Within r2SCAN molecular dynamics, one impact of a neutral 25 eV Ar atom on initially bare Si(100), with buckled dimers (p(2×2)), after adding 13.5 F per nm² (incident along the normal, on a line that passes 0.72 Å from F 1.0 Å above the top and 1.81 Å from Si 0.2 Å below the top, slab at 0 K, depths below the host's highest atom, negative above it) (remark: one trajectory, not a mean) is found to have a kinetic energy of the slab (at 41 fs) of 10.66 eV, a kinetic energy of the slab (at 55.1 fs) of 12.01 eV, a kinetic energy of the slab (at 105 fs) of 6.86 eV, a kinetic energy of the slab (at 158.2 fs) of 9.50 eV, a kinetic energy of the slab (at 185.2 fs) of 9.19 eV and a kinetic energy of the slab (at 238.8 fs) of 9.93 eV.
Within r²SCAN, an O atom (bonded to 1 In and 2 Ga; 2.60 Å from the defect) at an O vacancy holding one H (charge -1; as H on metal; the missing O was bonded to 3 In and 1 Ga; nearest metals Ga at 1.4 Å, In at 2.0 Å, In at 2.5 Å, In at 3.6 Å and Ga at 3.9 Å) in amorphous mixed oxide of indium, gallium and zinc in the atomic proportions 3:1:1 (remark: not checked against measurements; a learned potential made the glass; metals trap two of the electrons, and in HSE06 such forms are almost never as stable as charge +1; without the cell's charged background, about 0.2 eV higher per unit of positive charge; with the core hole its sign may differ) is found to have an initial-state O 1s binding-energy shift (relative to its element's mean in the defect-free film) of 0.48 eV and an initial-state O 1s binding-energy shift (relative to the same atom without the defect) of -0.04 eV.